Computed values

Compound; Symmetry; Case; Theory; Remark; Result
Ag2Al2STeSe2; C2, monoclinic; biaxially strained by +1% in the (001) plane; PBEsol; doubtful; "⟨ε_∞⟩ 7.587; directionally averaged long-wavelength refractive index 2.755"
Cr3MnGa2; P4mm, tetragonal; -; PBEsol; -; volume per atom 11.9 Å^3/atom
CrN2; P63/mmc, hexagonal; -; PBEsol+DMFT; -; "highest long-lived on-site d-electron moment in the paramagnetic (PM) phase 0.000 μB; maximum equal-time d-shell moment 1.820 μB"
MnCd3Se4; P-42m, tetragonal; -; HISS; -; volume per atom 27.9 Å^3/atom
CdZn2S3; P3m1; -; GLLB-SC; -; directionally averaged hole effective mass (harmonic mean) 0.487 m_0
SrPdBr6; R-3, rhombohedral; -; r²SCAN; doubtful: two programs disagree under PBEsol; directionally averaged hole effective mass (harmonic mean) 3.890 m_0
WIr5; Cmmm, orthorhombic; -; r²SCAN; -; lowest Γ-point phonon frequency excluding acoustic modes (imaginary reported as negative) 98.88 cm⁻¹
PdPt2Bi2; R-3m, rhombohedral; biaxially strained by -1% in the (0001) plane; HSE06; -; volume per atom 21.0 Å^3/atom